Crystal; Symmetry; Case; Method; DOS within ~0.2 eV of EF [states/eV per atom]
hexagonal MgScAu2Si2(11-20); P-6m2; 4.2 Å film; r2SCAN+SOC; 0.611
orthorhombic TiV5(1 0 0); Cmmm; 8.6 Å film; optB88-vdW; 1.649